DFT results

When an adlayer of HCOO on Ru(10-11) (0.93 nm² cell) is calculated with optB88-vdW//rev-vdW-DF2, the coverage-dependent average formation energy per adsorbate, θ = 1.1 nm⁻², relative to H2O, CH4 and H2 in the gas phase is 0.37 eV, the coverage-dependent average formation energy per adsorbate, θ = 2.2 nm⁻², relative to H2O, CH4 and H2 in the gas phase is 0.37 eV, the coverage-dependent average formation energy per adsorbate, θ = 3.2 nm⁻², relative to H2O, CH4 and H2 in the gas phase is 0.39 eV, the coverage-dependent average formation energy per adsorbate, θ = 4.3 nm⁻², relative to H2O, CH4 and H2 in the gas phase is 0.37 eV, the coverage-dependent average formation energy per adsorbate, θ = 5.4 nm⁻², relative to H2O, CH4 and H2 in the gas phase is 0.41 eV and the coverage-dependent average formation energy per adsorbate, θ = 6.5 nm⁻², relative to H2O, CH4 and H2 in the gas phase is 0.43 eV. When an adlayer of Cp on Mo(111) (1.55 nm² cell) is calculated with rev-vdW-DF2 (remark: not checked against measurements), the adsorbate formation energy averaged over the layer, 0.6 nm⁻², with chemical potentials set by CH4(g) and H2(g) is 3.60 eV, the adsorbate formation energy averaged over the layer, 1.3 nm⁻², with chemical potentials set by CH4(g) and H2(g) is 3.79 eV, the adsorbate formation energy averaged over the layer, 1.9 nm⁻², with chemical potentials set by CH4(g) and H2(g) is 3.87 eV, the adsorbate formation energy averaged over the layer, 2.6 nm⁻², with chemical potentials set by CH4(g) and H2(g) is 4.02 eV, the adsorbate formation energy averaged over the layer, 3.9 nm⁻², with chemical potentials set by CH4(g) and H2(g) is 4.40 eV and the adsorbate formation energy averaged over the layer, 4.5 nm⁻², with chemical potentials set by CH4(g) and H2(g) is 4.69 eV. When Br adlayer on the Al-terminated Al3Ta(110) surface (simulation cell of 1.4 nm² in the surface plane) is calculated with rev-vdW-DF2 (remark: not checked against measurements; the surface itself rearranges; may be far too high, as forms that rebuild the surface were set aside), the adlayer formation energy per adsorbate at 7.9/nm², with gas-phase Br2 as the reference state is -1.91 eV, the adlayer formation energy per adsorbate at 8.6/nm², with gas-phase Br2 as the reference state is -1.82 eV and the adlayer formation energy per adsorbate at 10.0/nm², with gas-phase Br2 as the reference state is -1.65 eV. We ran RPBE//rev-vdW-DF2 on CH3CH(CH2)CH3 adsorbed on Al/Ir-terminated IrAl(110) (simulation cell of 1.02 nm² in the surface plane) (remark: not checked against measurements) and found that its adsorbate formation energy averaged over the layer, 1.0 nm⁻², with chemical potentials set by CH4(g) and H2(g) is 3.37 eV, its adsorbate formation energy averaged over the layer, 2.0 nm⁻², with chemical potentials set by CH4(g) and H2(g) is 3.37 eV, its adsorbate formation energy averaged over the layer, 2.9 nm⁻², with chemical potentials set by CH4(g) and H2(g) is 3.44 eV, its adsorbate formation energy averaged over the layer, 3.9 nm⁻², with chemical potentials set by CH4(g) and H2(g) is 3.48 eV, its adsorbate formation energy averaged over the layer, 4.9 nm⁻², with chemical potentials set by CH4(g) and H2(g) is 4.00 eV and its adsorbate formation energy averaged over the layer, 5.9 nm⁻², with chemical potentials set by CH4(g) and H2(g) is 4.70 eV. We ran rev-vdW-DF2 on an adsorbate layer of CH3C on Si-terminated C54-type TiSi2(111) (simulation cell of 1.36 nm² in the surface plane) (remark: not checked against measurements; the surface itself rearranges; lies above a mixture of thinner and denser layers in rev-vdW-DF2) and found that its adsorbate formation energy averaged over the layer, 5.9 nm⁻², with chemical potentials set by CH4(g) and H2(g) is 1.94 eV. When CH3O adsorbed on Ni/Si-terminated NiSi(111) (simulation cell of 1.16 nm² in the surface plane) is calculated with RPBE//rev-vdW-DF2 (remark: not checked against measurements; the surface itself rearranges; at best metastable in rev-vdW-DF2; may be far too high, as forms that rebuild the surface were set aside), the coverage-dependent average formation energy per adsorbate, θ = 12.1 nm⁻², relative to CH4, H2O and H2 in the gas phase is 1.87 eV. We ran rev-vdW-DF2 on an adlayer of CHC on Ni(111) (0.85 nm² cell) (remark: not checked against measurements) and found that its adsorbate formation energy averaged over the layer, 1.2 nm⁻², with chemical potentials set by CH4(g) and H2(g) is 2.53 eV, its adsorbate formation energy averaged over the layer, 2.4 nm⁻², with chemical potentials set by CH4(g) and H2(g) is 2.53 eV, its adsorbate formation energy averaged over the layer, 3.5 nm⁻², with chemical potentials set by CH4(g) and H2(g) is 2.58 eV, its adsorbate formation energy averaged over the layer, 4.7 nm⁻², with chemical potentials set by CH4(g) and H2(g) is 2.63 eV, its adsorbate formation energy averaged over the layer, 5.9 nm⁻², with chemical potentials set by CH4(g) and H2(g) is 2.87 eV and its adsorbate formation energy averaged over the layer, 7.1 nm⁻², with chemical potentials set by CH4(g) and H2(g) is 3.02 eV. When an adlayer of OH on the Si termination of CoSi2(111) (simulation cell of 1.12 nm² in the surface plane) is calculated with optB88-vdW//rev-vdW-DF2 (remark: not checked against measurements; the surface itself rearranges; lies above a mixture of thinner and denser layers in rev-vdW-DF2), the adsorbate formation energy averaged over the layer, 11.7 nm⁻², with chemical potentials set by H2O(g) and H2(g) is -1.12 eV. When O adatom overlayer on Ir(111) (simulation cell of 1.03 nm² in the surface plane) is calculated with RPBE//rev-vdW-DF2, the adlayer formation energy per adsorbate at 1.0/nm², with gas-phase O2 as the reference state is -1.52 eV, the adlayer formation energy per adsorbate at 3.9/nm², with gas-phase O2 as the reference state is -1.44 eV, the adlayer formation energy per adsorbate at 5.8/nm², with gas-phase O2 as the reference state is -1.35 eV, the adlayer formation energy per adsorbate at 7.8/nm², with gas-phase O2 as the reference state is -1.27 eV, the adlayer formation energy per adsorbate at 9.7/nm², with gas-phase O2 as the reference state is -1.11 eV and the adlayer formation energy per adsorbate at 11.6/nm², with gas-phase O2 as the reference state is -0.95 eV. We ran optB88-vdW//rev-vdW-DF2 on SiF* on Si-terminated PtSi(011) (axis setting b < a < c) (simulation cell of 1.58 nm² in the surface plane) (remark: not checked against measurements; the surface itself rearranges; at best metastable in rev-vdW-DF2; a forced packing, past saturation) and found that its coverage-dependent average formation energy per adsorbate, θ = 12.7 nm⁻², relative to HF, SiH4 and H2 in the gas phase is -0.98 eV. We ran RPBE//rev-vdW-DF2 on an adlayer of atomic Hf on Hf/N-terminated HfN(100) (1.03 nm² cell) (remark: not checked against measurements; lies above a mixture of thinner and denser layers in rev-vdW-DF2; the program warned about an electronic state) and found that its ΔEf per adsorbate at 10.7 nm^-2 vs. Hf(s), mean is 0.27 eV. When an adlayer of Cp on Al-terminated γ-TiAl(110) (simulation cell of 1.83 nm² in the surface plane) is calculated with RPBE//rev-vdW-DF2 (remark: not checked against measurements; the surface itself rearranges; at best metastable in rev-vdW-DF2; a forced packing, past saturation), the adsorbate formation energy averaged over the layer, 5.5 nm⁻², with chemical potentials set by CH4(g) and H2(g) is 7.94 eV. We ran optB88-vdW//rev-vdW-DF2 on CN adsorbed on Si/Ti-terminated Ti5Si3(0001) (simulation cell of 1.44 nm² in the surface plane) (remark: not checked against measurements; the surface itself rearranges; at best metastable in rev-vdW-DF2; its magnetic state may differ from rev-vdW-DF2's) and found that its coverage-dependent average formation energy per adsorbate, θ = 6.9 nm⁻², relative to CH4, NH3 and H2 in the gas phase is 1.60 eV and its coverage-dependent average formation energy per adsorbate, θ = 8.3 nm⁻², relative to CH4, NH3 and H2 in the gas phase is 1.74 eV. When H adlayer on the Si-terminated Mo3Si(110) surface (simulation cell of 1.35 nm² in the surface plane) is calculated with r²SCAN+rVV10//rev-vdW-DF2 (remark: not checked against measurements), the adlayer formation energy per adsorbate at 0.7/nm², with gas-phase H2 as the reference state is -0.08 eV, the adlayer formation energy per adsorbate at 14.8/nm², with gas-phase H2 as the reference state is -0.17 eV and the adlayer formation energy per adsorbate at 17.7/nm², with gas-phase H2 as the reference state is -0.18 eV. We ran r²SCAN+rVV10//rev-vdW-DF2 on MeC(NMe)2 adsorbed on the Al/Ni-terminated NiAl(110) surface (1.64 nm² cell, Me-amd: N,N'-dimethylacetamidinate) (remark: not checked against measurements) and found that its coverage-dependent average formation energy per adsorbate, θ = 0.6 nm⁻², relative to CH4, NH3 and H2 in the gas phase is 3.67 eV, its coverage-dependent average formation energy per adsorbate, θ = 1.2 nm⁻², relative to CH4, NH3 and H2 in the gas phase is 3.69 eV, its coverage-dependent average formation energy per adsorbate, θ = 1.8 nm⁻², relative to CH4, NH3 and H2 in the gas phase is 3.74 eV, its coverage-dependent average formation energy per adsorbate, θ = 2.4 nm⁻², relative to CH4, NH3 and H2 in the gas phase is 3.76 eV, its coverage-dependent average formation energy per adsorbate, θ = 3.0 nm⁻², relative to CH4, NH3 and H2 in the gas phase is 3.81 eV and its coverage-dependent average formation energy per adsorbate, θ = 3.7 nm⁻², relative to CH4, NH3 and H2 in the gas phase is 3.91 eV. When an adlayer of Me-amd on Ru/Si-terminated CsCl-type RuSi(110) (1.7 nm² cell, Me-amd: N,N'-dimethylacetamidinate) is calculated with rev-vdW-DF2 (remark: not checked against measurements; a forced packing, past saturation), the coverage-dependent average formation energy per adsorbate, θ = 4.1 nm⁻², relative to CH4, NH3 and H2 in the gas phase is 3.91 eV and the coverage-dependent average formation energy per adsorbate, θ = 4.7 nm⁻², relative to CH4, NH3 and H2 in the gas phase is 4.67 eV. When an overlayer of CH3CH(CH3)O on Si-terminated TiSi(210) (b < c < a setting) (simulation cell of 0.97 nm² in the surface plane) is calculated with RPBE//rev-vdW-DF2 (remark: not checked against measurements; the surface itself rearranges), the coverage-dependent average formation energy per adsorbate, θ = 6.2 nm⁻², relative to CH4, H2O and H2 in the gas phase is 3.23 eV. When Br adlayer on the Si-terminated NbSi2(10-12) surface (simulation cell of 1.53 nm² in the surface plane) is calculated with optB88-vdW//rev-vdW-DF2 (remark: not checked against measurements; the surface itself rearranges), the adlayer formation energy per adsorbate at 6.5/nm², with gas-phase Br2 as the reference state is -1.87 eV, the adlayer formation energy per adsorbate at 7.8/nm², with gas-phase Br2 as the reference state is -1.74 eV and the adlayer formation energy per adsorbate at 9.1/nm², with gas-phase Br2 as the reference state is -1.57 eV. We ran RPBE//rev-vdW-DF2 on an adlayer of atomic Cl on Si-terminated TaSi2(10-12) (1.53 nm² cell) (remark: not checked against measurements; the surface itself rearranges; may be far too high, as forms that rebuild the surface were set aside) and found that its adlayer formation energy per adsorbate at 10.5/nm², with gas-phase Cl2 as the reference state is -1.37 eV. When an adlayer of Me-amd on Sc/Si-terminated ScSi(010) (axes c < a < b) (1.16 nm² cell, Me-amd: N,N'-dimethylacetamidinate) is calculated with rev-vdW-DF2 (remark: not checked against measurements; a forced packing, past saturation), the coverage-dependent average formation energy per adsorbate, θ = 4.3 nm⁻², relative to CH4, NH3 and H2 in the gas phase is 2.89 eV. When an adsorption layer of CH3O on the (10-11) facet of hexagonal MoSi2 with silicon termination (simulation cell of 1.07 nm² in the surface plane) is calculated with r²SCAN+rVV10//rev-vdW-DF2 (remark: not checked against measurements), the coverage-dependent average formation energy per adsorbate, θ = 0.9 nm⁻², relative to CH4, H2O and H2 in the gas phase is -0.24 eV, the coverage-dependent average formation energy per adsorbate, θ = 1.9 nm⁻², relative to CH4, H2O and H2 in the gas phase is -0.20 eV and the coverage-dependent average formation energy per adsorbate, θ = 2.8 nm⁻², relative to CH4, H2O and H2 in the gas phase is -0.13 eV. When Co/Si-terminated CoSi(100) with an adlayer of C atoms (simulation cell of 1.17 nm² in the surface plane) is calculated with optB88-vdW//rev-vdW-DF2 (remark: not checked against measurements; the surface itself rearranges; may be far too high, as forms that rebuild the surface were set aside), the adsorbate formation energy averaged over the layer, 10.2 nm⁻², with chemical potentials set by CH4(g) and H2(g) is 2.62 eV. We ran rev-vdW-DF2 on Rh(211) slab with an Al(CH3) adsorbate layer (simulation cell of 1.07 nm² in the surface plane) (remark: not checked against measurements) and found that its average formation energy per adsorbate at a coverage of 10.3 nm⁻², relative to bulk Al and gas-phase CH4 and H2 is -1.31 eV and its average formation energy per adsorbate at a coverage of 11.2 nm⁻², relative to bulk Al and gas-phase CH4 and H2 is -1.13 eV. We ran RPBE//rev-vdW-DF2 on an adlayer of Cp on Al-terminated Al3Ti(110) (simulation cell of 1.4 nm² in the surface plane) (remark: not checked against measurements; the surface itself rearranges) and found that its adsorbate formation energy averaged over the layer, 5.7 nm⁻², with chemical potentials set by CH4(g) and H2(g) is 7.75 eV. We ran r²SCAN+rVV10//rev-vdW-DF2 on the N-terminated (10-11) surface of ε-phase TaN with a layer of adsorbed O atoms (simulation cell of 1.12 nm² in the surface plane) (remark: not checked against measurements) and found that its adlayer formation energy per adsorbate at 0.9/nm², with gas-phase O2 as the reference state is -4.91 eV, its adlayer formation energy per adsorbate at 3.6/nm², with gas-phase O2 as the reference state is -4.84 eV and its adlayer formation energy per adsorbate at 5.4/nm², with gas-phase O2 as the reference state is -4.50 eV. When an adlayer of NH on the Si termination of Mo5Si3(110) (simulation cell of 1.01 nm² in the surface plane) is calculated with r²SCAN+rVV10//rev-vdW-DF2 (remark: not checked against measurements; the surface itself rearranges; at best metastable in rev-vdW-DF2; lies above a mixture of thinner and denser layers in rev-vdW-DF2), the adsorbate formation energy averaged over the layer, 17.9 nm⁻², with chemical potentials set by NH3(g) and H2(g) is 0.04 eV. We ran RPBE//rev-vdW-DF2 on an adlayer of MeCp on Pt(111) (1.69 nm² cell) (remark: not checked against measurements) and found that its adsorbate formation energy averaged over the layer, 0.6 nm⁻², with chemical potentials set by CH4(g) and H2(g) is 6.65 eV, its adsorbate formation energy averaged over the layer, 1.2 nm⁻², with chemical potentials set by CH4(g) and H2(g) is 6.80 eV, its adsorbate formation energy averaged over the layer, 1.8 nm⁻², with chemical potentials set by CH4(g) and H2(g) is 6.93 eV, its adsorbate formation energy averaged over the layer, 2.4 nm⁻², with chemical potentials set by CH4(g) and H2(g) is 7.08 eV, its adsorbate formation energy averaged over the layer, 3.0 nm⁻², with chemical potentials set by CH4(g) and H2(g) is 7.68 eV and its adsorbate formation energy averaged over the layer, 4.1 nm⁻², with chemical potentials set by CH4(g) and H2(g) is 8.14 eV.